CuInP2S6-type monolayer of CuInP2Se6 at the transition state of uniform reversal with its dipole opposite to the polar form's, the polar form is taken with its dipole pointing up, in an applied vertical field D/ε0, positive upward, atoms held fixed; LDA (remark: not checked against measurements); energy relative to its polar form at -2 V/nm 40.69 meV per 10-atom cell; energy relative to its polar form at -1 V/nm 47.81 meV per 10-atom cell; energy relative to its polar form at -0.4 V/nm 52.14 meV per 10-atom cell; energy relative to its polar form at 0 V/nm 55.05 meV per 10-atom cell; energy relative to its polar form at 0.4 V/nm 57.98 meV per 10-atom cell; energy relative to its polar form at 1 V/nm 62.41 meV per 10-atom cell